DFT results

In2SeS in P3m1, two-dimensional crystal, thickness 1 layer; PBE+D3(BJ); average nearest-neighbor distance ⟨dNN⟩ 2.599 angstrom; thickness between the outermost atoms 5.289 angstrom; lattice parameter a 3.948 angstrom
corundum divanadium trioxide; LDA; highest spin moment of any atom 1.110 μ_B; vs lab value: ordered moment 1.2 μB (for V)
BaSeS3 (001) in P21/m, 20.4-Å-thick slab; r2SCAN+D3(BJ); calculated lowest direct band-gap energy E_dir 1.289 eV
Zr3RuW2Si3 in Amm2; PBE; E_form -0.70 eV per atom
CuAgBr2 in R3m, (11-20) surface, 6.1 Å film; PBEsol; calculated bandgap 1.42 eV
CsScMoWO8 in P3m1; MACE-MPA-0 (machine-learned potential); bulk elastic modulus 22 GPa
Ru3RhCo2Al6 (100) in P2/m, 12.4-Å-thick slab; PBEsol; DOS within ~0.2 eV of EF 0.720 states/eV per atom
TiPS3 in R-3, sheet, 1 layer; r2SCAN (remark: doubtful: it includes the strain energy of another functional's geometry); E_form -0.84 eV per atom